Computed values

Sc_Ga-Li_Ga in wurtzite GaN (charge -1, spin 1/2, about C1 symmetry, nucleus: N with 4 Ga at 1.95 to 1.96 Å, 2.99 Å from the atom with the most spin) was studied in DD-PBE0 on HSE06 geometries, where its isotropic hyperfine parameter A_iso of ¹⁴N equals 3.71 MHz, its dipolar hyperfine coupling T of ¹⁴N (A∥ = A_iso + 2T) equals 2.68 MHz, its ¹⁴N NQCC equals 0.17 MHz and its net unpaired spin inside the atomic Voronoi polyhedron equals 0.047 electrons.

Within r2SCAN on HSE06 geometries, O on N's site next to O on N's site in wurtzite AlN (space group P63mc) (charge +1, spin 1/2, about Cs symmetry, nucleus: N with 4 Al at 1.88 Å, 3.59 Å from the atom with the most spin) (remark: this charge is never the stable one; in a test radical the isotropic part was over 25% off the all-electron value) is found to have an isotropic hyperfine parameter A_iso of ¹⁴N of 39.8 MHz and a dipolar hyperfine coupling T of ¹⁴N (A∥ = A_iso + 2T) of 3.19 MHz.

Within hybrid DFT (HSE06), P on Si's site next to Ti on Si's site in beta-Si3N4 (space group P63/m) (charge -2, spin 1/2, about C1 symmetry, nucleus: N with 1 P at 1.66 Å, 1 Si at 1.69 Å and 1 Ti at 1.94 Å, 1.94 Å from the atom with the most spin) is found to have an isotropic hyperfine parameter A_iso of ¹⁴N of -4.89 MHz, a dipolar hyperfine coupling T of ¹⁴N (A∥ = A_iso + 2T) of -0.63 MHz, a ¹⁴N NQCC of 2.30 MHz, an asymmetry parameter η of 0.16, a net unpaired spin inside the atomic Voronoi polyhedron of 0.017 electrons and an atomic s spin population ρs (PAW sphere) of -0.002 electrons.

Within r2SCAN on HSE06 geometries, Be_B-Be_B in hexagonal BN (at the measured lattice, charge +1, spin 3/2, about C1 symmetry, nucleus: N with 2 B at 1.46 Å and 1 Be at 1.67 Å, 2.55 Å from the atom with the most spin) (remark: in a test radical the isotropic part was over 25% off the all-electron value) is found to have an isotropic hyperfine parameter A_iso of ¹⁴N of 13.9 MHz and a dipolar hyperfine coupling T of ¹⁴N (A∥ = A_iso + 2T) of 8.67 MHz.